BaScAu2Ga2 (No. 164); HISS; volume 23.2 Å³/atom
SiRu2O6 (No. 162); SevenNet-l3i5 (machine-learned potential); volume 9.4 Å³/atom
Mg2ZnSSe2 (No. 44); GGA-PBEsol; lowest optical phonon at the zone centre (negative if imaginary) 65.24 cm⁻¹; mean electronic relative permittivity 5.242; long-wavelength refractive index (mean over directions) 2.289
ScNiAs (F-43m), on the lattice of ScPdAs; LDA (VWN); net magnetic moment 0.00 μB/atom
FePd4Au (Pmmm); HISS; net magnetic moment 0.69 μB/atom
CsNaCdTe2 (No. 119); PET-OMAD-S (machine-learned potential); lowest optical phonon at the zone centre (negative if imaginary) 43.90 cm⁻¹
ScSbSe (No. 129), +3% axial strain in the [001] direction; r²SCAN; mean transverse strain -0.348 %
MoSnO4 (No. 198); r²SCAN; volume 16.4 Å³/atom